Calculated properties

At the r²SCAN+rVV10 level, ordered In0.5Ga0.5Sb in I-42d, #122 shows a theoretical density of 5.66 g/cc, a decomposition energy ΔE_d (compound minus competing phases) of 5 meV atom⁻¹ and a cohesive energy of the solid of 3.02 eV per atom.

According to r²SCAN, CuMg14AlO16 in Pmmm, #47 has a r2SCAN BTE mean free path Λ_50 at 50% thermal conductivity accumulation at 300 K of 23.4 nm, an average lattice thermal conductivity κ_L at 300 K without isotope scattering (Boltzmann transport equation, r2SCAN) of 9.66 W m⁻¹ K⁻¹, a 4ph scattering rate Γ_4ph normalised by the total rate for heat-carrying modes at 300 K (BTE with r2SCAN force constants) of 17.5 % and a κ_L(isotopically pure)/κ_L(natural) − 1 (r2SCAN, 300 K) of 3.6 %.

At the r²SCAN level, GdTa7O19(10-14) surface in P-6c2, #188 shows an E_surf of 1.53 J/m².

At the r²SCAN, for the best-conducting or the mean polarisation level, Hg2TeF5 in Cm (wavelength: 633, thickness: 10) shows a lowest plasmon energy for the most conductive or the average polarisation of 1.90 eV and an interband onset energy (interband ε₂ = 1, best-conducting or average polarisation) of 1.33 eV.